Computed values

Formula & Space group & Case & Functional & Theoretical energy gap between occupied and unoccupied states [eV] \\
\hline
AlGaSc$_2$O$_6$ & #146 & neutral v$_{\mathrm{O}}$ (site 2 of 2), 40-atom cell & PBEsol & 2.073 \\